Simulation summary

Crystal	System	Theory	Remark	Initial-state Zn 1s binding energy relative to the average for zinc in the defect-free film [eV]	Initial-state contribution to the Zn 1s binding energy shift, referenced to the same atom with no defect present [eV]
a-InGaZnO₄ obtained at a quenching rate of 270 K ps⁻¹	Zn atom (bonded to 4 O; 1.67 Å from the defect) at an O vacancy (charge 0; the missing O was bonded to 1 In, 1 Ga and 2 Zn; nearest metals Zn at 1.7 Å, Zn at 1.7 Å, Ga at 1.7 Å, In at 2.4 Å and In at 3.4 Å)	r2SCAN meta-GGA	not checked against measurements; a learned potential made the glass; includes a lasting rearrangement of the glass; with the core hole its sign may differ	0.35	0.13